Computed values

1. 3C-carborundum [No. 216], Fe incorporated on the Si sublattice, neutral defects at 1e20 cm⁻³: HSE06 (partly with r2SCAN force constants) + T-matrix and Boltzmann transport (remark: the same calculation in r2SCAN missed its lab check; from a small supercell, whose images affect the defect strongly) mean phonon-defect scattering rate from the mass change alone (2 THz) 0.070 ns⁻¹, mean phonon-defect scattering rate from the mass change alone (3 THz) 0.42 ns⁻¹, mean phonon-defect scattering rate from the mass change alone (4 THz) 1.7 ns⁻¹, mean phonon-defect scattering rate from the mass change alone (6 THz) 21 ns⁻¹, mean phonon-defect scattering rate from the mass change alone (8 THz) 96 ns⁻¹, mean phonon-defect scattering rate from the mass change alone (12 THz) 41 ns⁻¹